Relaxed structures from a DFT study of interstitial N at the threading edge (a-type) dislocation in AlN (P63mc)

They can include metastable forms and reference structures, such as a clean host or a free molecule. Learned potentials proposed many of the starting structures, and made any amorphous part.

The defect in the perfect supercell (Al336N337, charge +3, net moment 0.1 μB), relaxed in r2SCAN with forces of up to 0.22 eV/Å left:
673
Lattice="17.088 -18.8346 0 20.1949 18.8346 0 0 0 9.9566" pbc="T T T"
N 16.661 -17.288 1.659
N 15.535 -14.334 1.911
N 18.682 -14.301 1.898
N 21.767 -14.34 1.894
N 10.868 -11.657 1.884
N 17.09 -11.658 1.898
N 23.316 -11.652 1.883
N 13.961 -11.643 1.884
N 20.226 -11.634 1.883
N 9.318 -8.967 1.88
N 12.422 -8.962 1.881
N 15.533 -8.967 1.885
N 18.645 -8.967 1.885
N 21.76 -8.958 1.88
N 24.862 -8.965 1.878
N 7.767 -6.279 1.88
N 10.873 -6.275 1.879
N 13.981 -6.277 1.879
N 17.089 -6.277 1.879
N 20.197 -6.276 1.878
N 23.306 -6.274 1.877
N 26.412 -6.277 1.877
N 29.517 -6.28 1.878
N 6.214 -3.59 1.885
N 9.321 -3.587 1.881
N 12.428 -3.587 1.878
N 15.535 -3.587 1.877
N 18.642 -3.587 1.876
N 21.749 -3.586 1.876
N 24.857 -3.586 1.876
N 27.962 -3.587 1.878
N 31.069 -3.592 1.882
N 1.568 -0.905 1.911
N 4.663 -0.896 1.898
N 7.771 -0.895 1.885
N 10.877 -0.896 1.879
N 13.983 -0.897 1.876
N 17.089 -0.897 1.875
N 20.195 -0.897 1.875
N 23.301 -0.896 1.875
N 26.406 -0.896 1.877
N 29.511 -0.895 1.882
N 32.618 -0.9 1.892
N 35.704 -0.948 1.894
N 3.169 1.804 1.898
N 6.251 1.807 1.883
N 9.336 1.797 1.88
N 12.435 1.795 1.877
N 15.538 1.794 1.875
N 18.642 1.794 1.874
N 21.747 1.794 1.874
N 24.85 1.795 1.876
N 27.949 1.797 1.878
N 31.034 1.805 1.88
N 34.119 1.797 1.895
N 7.781 4.492 1.883
N 10.882 4.486 1.878
N 13.986 4.484 1.875
N 17.09 4.484 1.874
N 20.195 4.484 1.875
N 23.3 4.484 1.875
N 26.405 4.486 1.877
N 29.509 4.49 1.882
N 32.621 4.488 1.894
N 9.329 7.179 1.879
N 12.432 7.174 1.876
N 15.537 7.173 1.875
N 18.643 7.172 1.875
N 21.748 7.173 1.876
N 24.854 7.175 1.877
N 27.959 7.177 1.879
N 10.878 9.866 1.877
N 13.982 9.861 1.876
N 17.09 9.861 1.877
N 20.196 9.861 1.878
N 23.302 9.862 1.879
N 26.408 9.864 1.879
N 15.532 12.543 1.878
N 18.644 12.548 1.882
N 21.748 12.549 1.883
N 24.858 12.548 1.881
N 17.081 15.21 1.88
N 20.197 15.244 1.893
N 23.306 15.221 1.884
N 17.539 -16.78 2.178
Al 13.953 -15.226 2.499
Al 20.247 -15.217 2.499
Al 12.406 -12.54 2.479
Al 15.497 -12.48 2.479
Al 18.687 -12.456 2.482
Al 21.779 -12.533 2.48
Al 10.867 -9.856 2.472
Al 23.316 -9.851 2.471
Al 26.417 -9.861 2.468
Al 13.969 -9.837 2.475
Al 17.089 -9.834 2.479
Al 20.213 -9.828 2.475
Al 9.322 -7.173 2.47
Al 12.426 -7.163 2.47
Al 15.535 -7.16 2.471
Al 18.645 -7.159 2.47
Al 21.756 -7.159 2.469
Al 24.859 -7.169 2.467
Al 27.961 -7.177 2.467
Al 4.678 -4.51 2.475
Al 7.778 -4.49 2.472
Al 10.88 -4.482 2.469
Al 13.984 -4.478 2.468
Al 17.09 -4.477 2.467
Al 20.196 -4.477 2.466
Al 23.302 -4.478 2.466
Al 26.404 -4.485 2.467
Al 29.504 -4.494 2.469
Al 3.154 -1.865 2.479
Al 34.111 -1.882 2.48
Al 6.241 -1.809 2.48
Al 9.336 -1.797 2.471
Al 12.436 -1.793 2.467
Al 15.539 -1.791 2.466
Al 18.643 -1.791 2.465
Al 21.747 -1.791 2.465
Al 24.849 -1.793 2.466
Al 27.947 -1.799 2.469
Al 31.038 -1.812 2.476
Al 4.77 0.886 2.482
Al 7.81 0.894 2.476
Al 10.893 0.896 2.469
Al 13.99 0.897 2.466
Al 17.091 0.897 2.464
Al 20.194 0.897 2.464
Al 23.295 0.897 2.465
Al 26.391 0.896 2.468
Al 29.475 0.893 2.473
Al 32.514 0.884 2.48
Al 6.25 3.603 2.48
Al 9.342 3.592 2.471
Al 12.439 3.588 2.466
Al 15.54 3.586 2.464
Al 18.643 3.586 2.464
Al 21.746 3.586 2.464
Al 24.847 3.587 2.466
Al 27.946 3.591 2.47
Al 31.043 3.6 2.478
Al 7.787 6.289 2.472
Al 10.885 6.28 2.467
Al 13.986 6.276 2.465
Al 17.09 6.274 2.465
Al 20.195 6.274 2.465
Al 23.299 6.275 2.466
Al 26.401 6.279 2.468
Al 29.502 6.285 2.472
Al 12.43 8.965 2.466
Al 15.535 8.961 2.466
Al 18.641 8.959 2.467
Al 21.748 8.96 2.467
Al 24.854 8.964 2.468
Al 27.959 8.97 2.469
Al 13.974 11.646 2.468
Al 17.085 11.643 2.469
Al 20.195 11.641 2.471
Al 23.305 11.646 2.471
Al 26.414 11.651 2.47
Al 15.512 14.317 2.473
Al 18.64 14.32 2.477
Al 21.752 14.322 2.479
Al 20.199 17.006 2.498
Al 35.328 0.665 2.64
Al 17.116 -14.797 2.673
Al 1.957 0.696 2.672
N 13.975 -15.244 4.389
N 20.206 -15.241 4.391
N 12.428 -12.553 4.378
N 15.536 -12.554 4.375
N 18.644 -12.552 4.376
N 21.753 -12.55 4.378
N 10.875 -9.864 4.371
N 13.982 -9.861 4.374
N 17.09 -9.863 4.377
N 20.198 -9.859 4.373
N 23.305 -9.862 4.37
N 26.41 -9.865 4.367
N 9.323 -7.174 4.369
N 12.429 -7.172 4.369
N 15.536 -7.173 4.37
N 18.643 -7.172 4.369
N 21.75 -7.17 4.368
N 24.856 -7.173 4.366
N 27.962 -7.176 4.366
N 4.665 -4.486 4.374
N 7.77 -4.484 4.371
N 10.876 -4.483 4.368
N 13.983 -4.483 4.367
N 17.089 -4.483 4.366
N 20.195 -4.483 4.365
N 23.302 -4.482 4.365
N 26.408 -4.484 4.366
N 29.513 -4.486 4.368
N 3.11 -1.794 4.375
N 6.217 -1.794 4.377
N 9.324 -1.794 4.37
N 12.431 -1.794 4.367
N 15.536 -1.794 4.365
N 18.642 -1.793 4.364
N 21.748 -1.793 4.364
N 24.854 -1.793 4.365
N 27.959 -1.795 4.368
N 31.065 -1.796 4.373
N 34.171 -1.798 4.372
N 4.665 0.897 4.376
N 7.775 0.896 4.373
N 10.88 0.896 4.368
N 13.985 0.896 4.365
N 17.09 0.897 4.364
N 20.195 0.897 4.364
N 23.3 0.897 4.364
N 26.405 0.896 4.366
N 29.509 0.895 4.371
N 32.617 0.894 4.372
N 35.725 0.894 4.428
N 6.222 3.588 4.378
N 9.326 3.587 4.37
N 12.432 3.587 4.366
N 15.537 3.587 4.364
N 18.643 3.587 4.364
N 21.748 3.587 4.364
N 24.854 3.587 4.365
N 27.96 3.587 4.369
N 31.066 3.587 4.376
N 7.771 6.28 4.372
N 10.877 6.278 4.367
N 13.983 6.277 4.365
N 17.089 6.277 4.364
N 20.196 6.277 4.364
N 23.302 6.278 4.365
N 26.409 6.278 4.367
N 29.516 6.279 4.372
N 12.428 8.967 4.365
N 15.535 8.967 4.365
N 18.642 8.967 4.366
N 21.75 8.968 4.367
N 24.857 8.968 4.367
N 27.964 8.969 4.369
N 13.979 11.656 4.367
N 17.087 11.657 4.369
N 20.196 11.658 4.371
N 23.304 11.658 4.37
N 26.412 11.658 4.369
N 15.53 14.345 4.371
N 18.64 14.347 4.376
N 21.751 14.348 4.378
N 20.195 17.034 4.389
N 17.093 -15.235 4.463
N 1.566 0.895 4.463
Al 17.085 -17.043 5.047
Al 15.475 -14.311 5.01
Al 18.707 -14.309 5.017
Al 21.787 -14.328 4.976
Al 10.86 -11.648 4.964
Al 13.964 -11.636 4.972
Al 17.088 -11.636 4.976
Al 20.218 -11.633 4.972
Al 23.322 -11.645 4.964
Al 9.317 -8.965 4.959
Al 12.421 -8.957 4.962
Al 15.533 -8.953 4.965
Al 18.647 -8.952 4.965
Al 21.76 -8.953 4.961
Al 24.864 -8.961 4.958
Al 7.771 -6.281 4.96
Al 10.875 -6.274 4.959
Al 13.982 -6.27 4.959
Al 17.09 -6.268 4.959
Al 20.199 -6.268 4.958
Al 23.306 -6.271 4.956
Al 26.409 -6.277 4.956
Al 29.512 -6.285 4.957
Al 6.225 -3.597 4.965
Al 9.329 -3.589 4.96
Al 12.432 -3.585 4.957
Al 15.537 -3.583 4.956
Al 18.643 -3.582 4.955
Al 21.749 -3.583 4.955
Al 24.853 -3.586 4.955
Al 27.955 -3.591 4.957
Al 31.057 -3.6 4.962
Al 1.558 -0.968 5.01
Al 35.723 -0.963 4.999
Al 4.681 -0.909 4.976
Al 7.784 -0.9 4.965
Al 10.885 -0.897 4.958
Al 13.987 -0.895 4.955
Al 17.091 -0.895 4.954
Al 20.195 -0.895 4.953
Al 23.298 -0.896 4.954
Al 26.399 -0.898 4.956
Al 29.498 -0.902 4.962
Al 32.599 -0.911 4.972
Al 3.176 1.829 5.017
Al 6.249 1.8 4.972
Al 9.341 1.796 4.961
Al 12.439 1.795 4.956
Al 15.54 1.794 4.954
Al 18.642 1.794 4.953
Al 21.745 1.794 4.953
Al 24.846 1.794 4.955
Al 27.944 1.795 4.96
Al 31.036 1.799 4.969
Al 34.116 1.821 4.999
Al 7.791 4.493 4.964
Al 10.888 4.487 4.957
Al 13.988 4.484 4.954
Al 17.091 4.482 4.953
Al 20.194 4.482 4.953
Al 23.297 4.483 4.954
Al 26.399 4.486 4.957
Al 29.497 4.491 4.963
Al 32.591 4.502 4.974
Al 9.333 7.18 4.958
Al 12.434 7.174 4.956
Al 15.537 7.171 4.954
Al 18.642 7.169 4.955
Al 21.747 7.17 4.955
Al 24.851 7.172 4.956
Al 27.954 7.178 4.959
Al 10.878 9.866 4.956
Al 13.981 9.858 4.956
Al 17.087 9.855 4.957
Al 20.195 9.854 4.958
Al 23.302 9.856 4.958
Al 26.408 9.862 4.958
Al 15.529 12.539 4.96
Al 18.639 12.536 4.962
Al 21.751 12.537 4.963
Al 24.86 12.543 4.962
Al 17.077 15.216 4.969
Al 20.194 15.21 4.974
Al 23.313 15.22 4.971
N 15.512 -14.331 6.884
N 18.668 -14.329 6.888
N 21.758 -14.345 6.874
N 10.871 -11.657 6.862
N 13.977 -11.653 6.869
N 17.089 -11.66 6.874
N 20.204 -11.651 6.868
N 23.309 -11.655 6.862
N 9.319 -8.968 6.859
N 12.425 -8.966 6.86
N 15.535 -8.968 6.863
N 18.643 -8.967 6.863
N 21.754 -8.964 6.859
N 24.86 -8.966 6.857
N 7.767 -6.278 6.859
N 10.873 -6.277 6.858
N 13.981 -6.277 6.858
N 17.089 -6.277 6.858
N 20.197 -6.277 6.857
N 23.305 -6.276 6.855
N 26.411 -6.277 6.855
N 29.517 -6.279 6.856
N 6.215 -3.588 6.864
N 9.321 -3.587 6.859
N 12.429 -3.587 6.856
N 15.536 -3.587 6.855
N 18.642 -3.587 6.854
N 21.749 -3.587 6.854
N 24.856 -3.586 6.854
N 27.962 -3.588 6.856
N 31.068 -3.59 6.86
N 1.559 -0.926 6.884
N 4.66 -0.896 6.874
N 7.77 -0.896 6.863
N 10.877 -0.897 6.857
N 13.983 -0.897 6.854
N 17.089 -0.897 6.853
N 20.195 -0.897 6.853
N 23.301 -0.896 6.853
N 26.407 -0.896 6.855
N 29.513 -0.897 6.86
N 32.621 -0.898 6.869
N 35.722 -0.931 6.874
N 3.138 1.806 6.888
N 6.226 1.797 6.868
N 9.328 1.796 6.859
N 12.432 1.794 6.855
N 15.537 1.794 6.853
N 18.642 1.794 6.853
N 21.748 1.794 6.853
N 24.852 1.795 6.854
N 27.956 1.796 6.857
N 31.057 1.796 6.865
N 34.143 1.804 6.874
N 7.775 4.487 6.862
N 10.88 4.485 6.856
N 13.985 4.484 6.854
N 17.09 4.484 6.853
N 20.195 4.484 6.853
N 23.301 4.484 6.854
N 26.406 4.485 6.856
N 29.512 4.486 6.861
N 32.617 4.487 6.873
N 9.326 7.177 6.857
N 12.431 7.174 6.854
N 15.537 7.174 6.854
N 18.643 7.173 6.854
N 21.749 7.174 6.854
N 24.854 7.175 6.855
N 27.96 7.176 6.858
N 10.877 9.866 6.855
N 13.983 9.863 6.855
N 17.089 9.863 6.856
N 20.196 9.863 6.857
N 23.302 9.864 6.857
N 26.408 9.865 6.857
N 15.534 12.55 6.857
N 18.642 12.551 6.861
N 21.749 12.552 6.862
N 24.856 12.553 6.86
N 17.084 15.235 6.865
N 20.195 15.241 6.872
N 23.305 15.24 6.869
N 17.085 -17.043 7.017
Al 17.089 -15.135 7.425
Al 23.312 -9.854 7.449
Al 26.415 -9.862 7.446
Al 9.322 -7.173 7.448
Al 12.427 -7.166 7.448
Al 15.535 -7.162 7.449
Al 18.644 -7.161 7.449
Al 21.753 -7.163 7.447
Al 24.858 -7.17 7.445
Al 27.961 -7.177 7.445
Al 10.88 -4.482 7.447
Al 13.984 -4.479 7.446
Al 17.09 -4.477 7.445
Al 20.196 -4.477 7.445
Al 23.302 -4.48 7.444
Al 26.404 -4.485 7.445
Al 29.505 -4.492 7.447
Al 9.334 -1.796 7.45
Al 12.435 -1.793 7.446
Al 15.538 -1.791 7.444
Al 18.643 -1.791 7.443
Al 21.747 -1.791 7.443
Al 24.849 -1.793 7.444
Al 27.949 -1.798 7.447
Al 1.651 0.841 7.425
Al 35.627 0.837 7.402
Al 10.889 0.896 7.447
Al 13.989 0.897 7.444
Al 17.091 0.897 7.442
Al 20.194 0.897 7.442
Al 23.296 0.897 7.443
Al 26.395 0.896 7.445
Al 9.338 3.59 7.449
Al 12.437 3.588 7.445
Al 15.539 3.586 7.443
Al 18.642 3.586 7.442
Al 21.746 3.586 7.442
Al 24.848 3.587 7.444
Al 27.948 3.589 7.448
Al 10.883 6.279 7.446
Al 13.986 6.276 7.444
Al 17.09 6.274 7.443
Al 20.195 6.274 7.443
Al 23.299 6.275 7.444
Al 26.402 6.278 7.446
Al 12.43 8.966 7.445
Al 15.535 8.962 7.444
Al 18.641 8.96 7.445
Al 21.748 8.961 7.446
Al 24.855 8.964 7.446
Al 27.959 8.969 7.448
Al 13.976 11.649 7.446
Al 17.084 11.646 7.448
Al 20.195 11.645 7.449
Al 23.305 11.648 7.45
Al 26.413 11.653 7.448
Al 15.519 14.33 7.45
Al 13.952 -15.231 7.479
Al 20.23 -15.227 7.485
Al 12.413 -12.542 7.458
Al 15.522 -12.515 7.474
Al 18.658 -12.511 7.472
Al 21.768 -12.539 7.458
Al 10.869 -9.857 7.45
Al 13.975 -9.845 7.453
Al 17.09 -9.843 7.456
Al 20.205 -9.842 7.453
Al 4.674 -4.501 7.453
Al 7.777 -4.489 7.45
Al 3.136 -1.826 7.474
Al 6.234 -1.804 7.456
Al 31.047 -1.806 7.453
Al 34.144 -1.83 7.464
Al 4.708 0.888 7.472
Al 7.794 0.894 7.453
Al 29.49 0.893 7.45
Al 32.575 0.886 7.465
Al 6.24 3.595 7.458
Al 31.047 3.594 7.456
Al 7.782 6.286 7.45
Al 29.505 6.284 7.45
Al 18.637 14.327 7.456
Al 21.753 14.329 7.457
Al 20.195 17.006 7.479
Al 17.073 -17.05 9.25
N 17.091 -15.222 9.339
N 10.875 -9.864 9.35
N 23.305 -9.862 9.348
N 26.41 -9.865 9.345
N 9.323 -7.174 9.347
N 12.429 -7.172 9.347
N 15.536 -7.173 9.348
N 18.643 -7.172 9.348
N 21.75 -7.17 9.346
N 24.856 -7.173 9.345
N 27.961 -7.176 9.344
N 7.77 -4.485 9.349
N 10.876 -4.483 9.347
N 13.983 -4.483 9.345
N 17.089 -4.483 9.345
N 20.195 -4.482 9.344
N 23.302 -4.482 9.343
N 26.407 -4.484 9.344
N 29.512 -4.487 9.346
N 9.325 -1.794 9.349
N 12.431 -1.794 9.345
N 15.536 -1.794 9.343
N 18.642 -1.793 9.342
N 21.748 -1.793 9.342
N 24.853 -1.793 9.343
N 27.958 -1.795 9.346
N 1.577 0.886 9.339
N 10.881 0.896 9.346
N 13.985 0.896 9.343
N 17.09 0.897 9.342
N 20.195 0.897 9.342
N 23.3 0.897 9.342
N 26.403 0.896 9.344
N 29.505 0.895 9.348
N 35.679 0.868 9.311
N 9.326 3.588 9.348
N 12.431 3.587 9.344
N 15.537 3.587 9.342
N 18.643 3.587 9.342
N 21.748 3.587 9.342
N 24.854 3.588 9.344
N 27.96 3.588 9.348
N 7.772 6.28 9.349
N 10.877 6.278 9.345
N 13.983 6.277 9.343
N 17.089 6.277 9.342
N 20.196 6.277 9.343
N 23.302 6.278 9.343
N 26.409 6.278 9.345
N 29.515 6.279 9.349
N 12.428 8.967 9.344
N 15.535 8.967 9.344
N 18.642 8.967 9.344
N 21.75 8.968 9.345
N 24.857 8.968 9.345
N 27.964 8.969 9.347
N 13.978 11.655 9.345
N 17.088 11.657 9.347
N 20.196 11.657 9.348
N 23.304 11.658 9.349
N 26.412 11.658 9.347
N 15.528 14.342 9.348
N 13.986 -15.249 9.379
N 20.198 -15.246 9.381
N 12.427 -12.556 9.356
N 15.535 -12.554 9.373
N 21.754 -12.553 9.356
N 18.646 -12.547 9.369
N 13.981 -9.861 9.352
N 17.089 -9.862 9.356
N 20.199 -9.857 9.351
N 4.665 -4.487 9.352
N 3.109 -1.795 9.373
N 6.218 -1.795 9.356
N 31.062 -1.798 9.352
N 34.165 -1.806 9.362
N 4.671 0.896 9.369
N 7.777 0.896 9.351
N 32.607 0.892 9.362
N 6.22 3.59 9.356
N 31.068 3.589 9.355
N 18.642 14.348 9.355
N 21.749 14.349 9.356
N 20.196 17.046 9.379
Al 18.66 -14.326 9.939
Al 10.861 -11.65 9.941
Al 13.964 -11.639 9.941
Al 17.09 -11.636 9.947
Al 20.218 -11.634 9.939
Al 23.321 -11.646 9.94
Al 9.317 -8.965 9.937
Al 12.421 -8.957 9.938
Al 15.532 -8.954 9.94
Al 18.647 -8.952 9.94
Al 21.76 -8.953 9.937
Al 24.864 -8.962 9.936
Al 7.771 -6.282 9.937
Al 10.875 -6.274 9.937
Al 13.981 -6.27 9.936
Al 17.09 -6.268 9.936
Al 20.199 -6.268 9.935
Al 23.306 -6.271 9.934
Al 26.409 -6.277 9.934
Al 29.512 -6.285 9.935
Al 6.224 -3.597 9.941
Al 9.328 -3.589 9.937
Al 12.432 -3.585 9.935
Al 15.537 -3.583 9.934
Al 18.643 -3.582 9.933
Al 21.749 -3.583 9.933
Al 24.853 -3.586 9.933
Al 27.954 -3.591 9.935
Al 31.057 -3.601 9.937
Al 4.681 -0.907 9.947
Al 7.784 -0.899 9.94
Al 10.885 -0.897 9.936
Al 13.987 -0.895 9.933
Al 17.091 -0.895 9.932
Al 20.195 -0.895 9.931
Al 23.298 -0.896 9.932
Al 26.399 -0.897 9.934
Al 29.497 -0.901 9.937
Al 32.598 -0.911 9.941
Al 35.71 -0.934 9.933
Al 3.137 1.798 9.939
Al 6.247 1.801 9.939
Al 9.341 1.796 9.937
Al 12.439 1.795 9.934
Al 15.54 1.794 9.932
Al 18.642 1.794 9.931
Al 21.745 1.794 9.931
Al 24.846 1.794 9.933
Al 27.943 1.795 9.936
Al 31.034 1.799 9.936
Al 34.135 1.795 9.933
Al 7.789 4.493 9.94
Al 10.888 4.487 9.935
Al 13.988 4.484 9.933
Al 17.091 4.482 9.931
Al 20.194 4.482 9.931
Al 23.297 4.483 9.933
Al 26.399 4.486 9.935
Al 29.499 4.491 9.939
Al 9.333 7.18 9.936
Al 12.434 7.174 9.933
Al 15.537 7.17 9.932
Al 18.642 7.169 9.933
Al 21.747 7.17 9.933
Al 24.851 7.173 9.934
Al 27.954 7.178 9.937
Al 10.878 9.865 9.934
Al 13.981 9.858 9.934
Al 17.088 9.855 9.934
Al 20.195 9.854 9.935
Al 23.302 9.857 9.936
Al 26.408 9.862 9.936
Al 15.528 12.538 9.936
Al 18.64 12.537 9.939
Al 21.75 12.538 9.94
Al 24.86 12.543 9.938
Al 17.076 15.214 9.936
Al 20.196 15.22 9.95
Al 23.311 15.221 9.941
Al 15.525 -14.334 9.951
Al 21.778 -14.334 9.951
Al 1.563 -0.914 9.951
Al 32.601 4.498 9.95
